Formula; Space group; System; Theory; Remark; Result
rhombohedral AlGa4P2As3 (11-20); R3m; 3.9 Å slab; LDA; -; "⟨d_NN⟩ 2.327 Å; slab thickness between the outermost nuclei 2.549 Å; closest atom–atom distance 2.264 Å"
2H-ZnS (10-10); -; 13.0 Å slab; LDA; -; "⟨d_NN⟩ 2.248 Å; slab thickness between the outermost nuclei 11.09 Å; closest atom–atom distance 2.171 Å"
orthorhombic AuPd2Mn3 (010); Cmmm; 6.0 Å slab; PBEsol; -; "⟨d_NN⟩ 2.685 Å; slab thickness between the outermost nuclei 4.277 Å; closest atom–atom distance 2.655 Å"
cubic CrCo2Si (110); Fm-3m; 6.0 Å slab; PBE; -; "⟨d_NN⟩ 2.373 Å; slab thickness between the outermost nuclei 4.214 Å; closest atom–atom distance 2.300 Å"
tetragonal In5AsSb4 (100); I-4m2; 9.3 Å slab; PBE; -; "⟨d_NN⟩ 2.805 Å; slab thickness between the outermost nuclei 7.766 Å; closest atom–atom distance 2.654 Å"
monoclinic PtAs2 (001); C2/m; 11.0 Å slab; PBEsol; -; "⟨d_NN⟩ 2.494 Å; slab thickness between the outermost nuclei 9.605 Å; closest atom–atom distance 2.450 Å"
monoclinic Pt4SSe7; Pm; 2D sheet, 2L; r2SCAN+D3(BJ); -; "⟨d_NN⟩ 2.471 Å; thickness between the outermost atoms 8.070 Å; average interlayer spacing 5.395 Å"
orthorhombic SnTi3 (001); Cmcm; 7.1 Å slab; PBE; -; "⟨d_NN⟩ 2.822 Å; slab thickness between the outermost nuclei 5.270 Å; closest atom–atom distance 2.762 Å"
TiIrSi2; Pmc21; (010) surface, 9.3 Å film; PBEsol; -; "⟨d_NN⟩ 2.387 Å; slab thickness between the outermost nuclei 8.753 Å; closest atom–atom distance 2.301 Å"
rock-salt ZrN; Fm-3m; (001) surface, 4.6 Å film; PBEsol; -; "⟨d_NN⟩ 2.199 Å; slab thickness between the outermost nuclei 2.285 Å; closest atom–atom distance 2.199 Å"
orthorhombic SnF2 (001); -; 8.2 Å slab; PBEsol; doubtful: the cells may differ in a second way, such as a distortion that only some of them made, so their differences needn't come from the stated change; "⟨d_NN⟩ 2.086 Å; slab thickness between the outermost nuclei 6.896 Å; closest atom–atom distance 2.083 Å"
monoclinic Sb4Se3Te3 (010); C2/m; 4.1 Å slab; PBE; -; "⟨d_NN⟩ 2.665 Å; slab thickness between the outermost nuclei 5.103 Å; closest atom–atom distance 2.570 Å"